First-principles data

| compound | symmetry | case | functional | result |
|---|---|---|---|---|
| Cl7 Mn2 Rb3 | I4/mmm, No. 139 | - | r2SCAN+U+rVV10 | calculated band gap 4.7 eV |
| stannite-type Ag2ZnGeS4(102) | - | - | r2SCAN+rVV10 | ionization potential 5.9 eV |
| Sn2O(PO4)2 | C2/m | - | DFT (r2SCAN) | electronic permittivity by r2SCAN 3.03 |
| As1 S1 Sc1 | Pnma, No. 62 | temperature: 300 | hybrid DFT (HSE06) | share of the heat-carrying phonons' scattering that is by four-phonon collisions at 300 K by the Boltzmann equation in HSE06 5.3 %; free path beyond which half of the heat is carried at 300 K by the Boltzmann equation in HSE06 11.1 nm |